Calculated properties

Calculations on Ni8Zn [P-1] (elements: metals) with r2SCAN+rVV10 yield an E_form of the lowest-energy stoichiometric antisite pair of -0.08 eV.
Calculations on Ho2Ni2In [P4/mbm] with r2SCAN meta-GGA yield an E_form of the lowest-energy stoichiometric antisite pair of 1.82 eV.
With r2SCAN meta-GGA, we obtain for Mn2ZnN [P2_1/m] an E_form of the lowest-energy stoichiometric antisite pair of 1.63 eV.
With r2SCAN meta-GGA, we obtain for CaNi2Al [Pmma] (elements: metals) an E_form of the lowest-energy stoichiometric antisite pair of 0.28 eV.